Simulation summary

Task: estimate the RPA, on RPBE's structures result for a (1 0 0)-oriented monoclinic Sr₃Ni₂In₃ surface in #12 (sites: 1).
Answer: adsorption energy of H in the RPA -0.37 eV, adsorption energy of O in the RPA -1.38 eV and adsorption energy of H less that of O in the RPA 1.00 eV

Q: What does DFT (r2SCAN) give for Pt2In2O7 in Fd-3m?
A: The shear modulus is 110 GPa and the Young's modulus is 283 GPa.

Task: estimate the DFT (r2SCAN) result for orthorhombic TiNiGe in #62.
Answer: density 7.23 g/cm³, energy above competing phases 48 meV/atom, cohesive energy 5.11 eV/atom and states at Fermi level 0.12 per eV per atom
In the lab, TiNiGe (Pnma) shows a density of 7.11 g/cm³ (NiTiSi type, 293 K, X-ray density, X-ray diffraction).

Task: estimate the DFT (r2SCAN) result for monoclinic Ag₂In₂GeS₆ in #9.
Answer: formation energy -0.5 eV/atom